Simulation summary

When Sc3Zr2 in Cmcm is calculated with r2SCAN+rVV10, the current spin polarization P (majority minus minority) is -9 %, the Fermi velocity (RMS average) is 2.09 10⁵ m/s, the minimum plasma energy ħω_p over all directions is 1.89 eV, the ρλ product is 17.9 10⁻¹⁶ Ω m², the ρλ figure of merit along the optimum axis is 11.2 10⁻¹⁶ Ω m² and the resistivity times electron mean free path along the axis where the product is largest is 29.4 10⁻¹⁶ Ω m².